DFT results

Calculations on an As vacancy near the interface of Al2O3 on cation-terminated In0.5Ga0.5As(001) (7.9 Å into the In0.5Ga0.5As from interface 1, the upper cation-terminated (001) face of In0.5Ga0.5As against Al2O3, at a site bonded to 2 Ga + 2 In) with HSE06 (remark: one site in one model; one charge is only metastable; the defect moves or rebonds away from this site; not converged with the cell's size; this method missed its lab check; includes rebonding) yield an offset ΔQ of the potential energy minima in the configuration coordinate diagram, -1/-3 of 13.8 amu^½ Å. Calculations on interstitial O near the interface of SiO₂ on the polar faces of 4H-SiC (4.6 Å into the 4H-SiC from interface 1, the Si face, (0001), of 4H-SiC against SiO2, bonded to 1 C + 1 Si at charge 0, bonded to 3 Si at charge -2) with HSE06 (remark: one site in one model; this method missed its lab check; includes rebonding) yield an offset ΔQ of the potential energy minima in the configuration coordinate diagram, 0/-2 of 8.0 amu^½ Å. Calculations on Re on Ti's site in tetragonal SrTiO3 in I4/mcm (net spin 1 μB at charge +2 and 2 μB at charge +1) with HISS (remark: depends on the cell's size; may include a distortion of the host itself) yield a generalized coordinate change ΔQ, charge states +2/+1 of 1.49 amu^½ Å and a maximum displacement of any atom between the q = +2 and q = +1 geometries of 0.09 angstrom. With HSE06, we obtain for a missing aluminum atom near the interface of Al₀.₂₅Ga₀.₇₅N coherently grown on GaN(0001) (6.1 Å into the Al0.25Ga0.75N from interface 2, the N face, (000-1), of GaN against Al0.25Ga0.75N, at a site bonded to 4 N) (remark: one site in one model; the defect moves or rebonds away from this site; this method missed its lab check; includes rebonding) an offset ΔQ of the potential energy minima in the configuration coordinate diagram, +3/0 of 11.5 amu^½ Å. Calculations on the (Crᵢ–Zn_Si) defect complex in c-silicon (net spin 4 μB at charge 0 and 5 μB at charge -1) with r2SCAN yield a generalized coordinate change ΔQ, charge states 0/-1 of 1.17 amu^½ Å and a maximum displacement of any atom between the q = 0 and q = -1 geometries of 0.07 angstrom. With DD-r2SCAN, we obtain for Sn on Hf's site next to Ta on Hf's site in monoclinic HfO2 in P21/c (net spin 0 μB at charge +1 and 1 μB at charge 0, in a metastable form at charge 0) (remark: one charge is never the lowest (negative U)) a generalized coordinate change ΔQ, charge states +1/0 of 1.76 amu^½ Å and a maximum displacement of any atom between the q = +1 and q = 0 geometries of 0.17 angstrom. With DD-r2SCAN, we obtain for the (Hᵢ–Ta_Hf) defect complex in ordered Hf₀.₅Zr₀.₅O₂ in Pc, monoclinic (net spin 1 μB at charge -1 and 0 μB at charge -2, in a metastable form at charge -1) a generalized coordinate change ΔQ, charge states -1/-2 of 4.51 amu^½ Å and a maximum displacement of any atom between the q = -1 and q = -2 geometries of 0.34 angstrom. Calculations on the (F_C–C_Si) defect complex in 4H-silicon carbide in P6₃mc, hexagonal (on the hexagonal site of Si and the quasi-cubic site of C, net spin 1 μB at charge +2 and 0 μB at charge +1) with r2SCAN (remark: may be a broken-symmetry spin state) yield a generalized coordinate change ΔQ, charge states +2/+1 of 3.15 amu^½ Å and a maximum displacement of any atom between the q = +2 and q = +1 geometries of 0.63 angstrom. With HSE06, we obtain for an interstitial H atom near the interface of a HfSiO₄ layer on Si(001) (7.6 Å into the amorphous HfSiO4 from interface 2, the lower (001) face of Si against HfSiO4, bonded to 1 O at charge +1, bonded to 1 Si at charge -1) (remark: one site in one model; this method missed its lab check; includes rebonding) an offset ΔQ of the potential energy minima in the configuration coordinate diagram, +1/-1 of 16.6 amu^½ Å. Calculations on the (v_Al–C_N) defect complex in 2H-aluminum nitride (net spin 1 μB at charge +3 and 0 μB at charge +2) with HISS (remark: it has rearranged away from the named sites; the same atoms are lower as another defect; an unsure charge correction) yield a generalized coordinate change ΔQ, charge states +3/+2 of 2.15 amu^½ Å and a maximum displacement of any atom between the q = +3 and q = +2 geometries of 0.29 angstrom. With r2SCAN, we obtain for Cr_Ti in anatase titanium dioxide (net spin 2 μB at charge 0 and 3 μB at charge -1) a generalized coordinate change ΔQ, charge states 0/-1 of 1.64 amu^½ Å and a maximum displacement of any atom between the q = 0 and q = -1 geometries of 0.11 angstrom. Calculations on the (v_As–Si_As) defect complex in zincblende gallium arsenide (net spin 1 μB at charge -1 and 0 μB at charge -2, in a metastable form at charge -1) with r2SCAN (remark: one charge is never the lowest (negative U); the pair isn't bound at some charges) yield a generalized coordinate change ΔQ, charge states -1/-2 of 13.57 amu^½ Å and a maximum displacement of any atom between the q = -1 and q = -2 geometries of 0.78 angstrom. With DD-r2SCAN, we obtain for the (Fᵢ–Al_Si) defect complex in quartz (silica) in P3₂21, trigonal (net spin 0 μB at charge 0 and 1 μB at charge -1) (remark: the same atoms are lower as another defect) a generalized coordinate change ΔQ, charge states 0/-1 of 10.32 amu^½ Å and a maximum displacement of any atom between the q = 0 and q = -1 geometries of 1.92 angstrom. With HSE06, we obtain for Cu on Zr's site in monoclinic ZrO2 in P21/c (net spin 0 μB at charge -1 and 1 μB at charge -2) (remark: the spin is unsure) a generalized coordinate change ΔQ, charge states -1/-2 of 2.05 amu^½ Å and a maximum displacement of any atom between the q = -1 and q = -2 geometries of 0.16 angstrom. Calculations on the (v_O–C_Al) defect complex in alpha-alumina in R-3c, rhombohedral (net spin 0 μB at charge +3 and 1 μB at charge +2, in a metastable form at charge +2) with DD-r2SCAN (remark: it has rearranged away from the named sites; one charge is never the lowest (negative U); an unsure charge correction) yield a generalized coordinate change ΔQ, charge states +3/+2 of 1.88 amu^½ Å and a maximum displacement of any atom between the q = +3 and q = +2 geometries of 0.23 angstrom. With DD-r2SCAN, we obtain for the (Hᵢ–Si_N) defect complex in β-silicon nitride (on the N site with 3 Si neighbours at a mean 1.74 Å, net spin 1 μB at charge -1 and 0 μB at charge -2, in a metastable form at charge -2) (remark: one charge is never the lowest (negative U); the pair isn't bound at some charges) a generalized coordinate change ΔQ, charge states -1/-2 of 2.53 amu^½ Å and a maximum displacement of any atom between the q = -1 and q = -2 geometries of 0.39 angstrom.